Computed values

Within r2SCAN meta-GGA, LaPdAsO (P4/nmm) is found to have an average volume per atom of 18.7 A^3/atom.

Within r2SCAN meta-GGA, orthorhombic La2TeO6 (P212121) is found to have a K_0 of 116 GPa.